We ran DFT (r2SCAN) on CsAsOF4 in P2_1/c and found that its elastic constant (C44) is 10.7 GPa, its elastic constant (C55) is 8.9 GPa, its elastic constant (C66) is 12.4 GPa, its elastic constant (C15) is 2.4 GPa, its elastic constant (C25) is -1.7 GPa and its elastic constant (C35) is 6.4 GPa.

When Pt5IrMg6 in P2/m is calculated with DFT (r2SCAN), the elastic constant (C11) is 239 GPa, the elastic constant (C12) is 114 GPa, the elastic constant (C13) is 56.8 GPa, the elastic constant (C22) is 208 GPa, the elastic constant (C23) is 110 GPa and the elastic constant (C33) is 246 GPa.